DFT results

## Li<sub>2</sub>RaSe<sub>4</sub>Si in #121
HSE06 results
heat of formation: -1.35 eV/atom

## Cd2Zn2Se3Te in P3m1
WC results
remark: doubtful: it includes the strain energy of another functional's geometry
heat of formation: -0.49 eV/atom

## LiRbSe in #129, [100] axis strained uniaxially by +2.4%
r2SCAN+D3(BJ) results
atomic volume: 26.2 Å³/atom

## ordered In<sub>0.4</sub>Al<sub>0.6</sub>P in #160, biaxial ε<sub>∥</sub> = -2%, (0001) plane
GFN1-xTB (tight binding) results
atomic volume: 22.8 Å³/atom

## PbMgSe2 in C2/m
r²SCAN results
atomic volume: 25.1 Å³/atom

## C<sub>2</sub>H<sub>2</sub>BClF<sub>3</sub>N in #2, at a pressure of 1 GPa
M06-SX results
theoretical electronic band gap: 6.78 eV

## ZnSe in P42/mnm
vdW-DF3-opt2 results
theoretical electronic band gap: 1.20 eV
lab value: ZnSe (phase not stated): band gap = 2.7 eV (300 K, direct; zincblende and wurtzite not distinguished)

## CrCuGa<sub>2</sub>Ir<sub>2</sub>Ti<sub>2</sub> in #115, ordered, space group P-4m2, 100% unlike pairs
PBEsol results
magnetization M: 0.15 μ_B/atom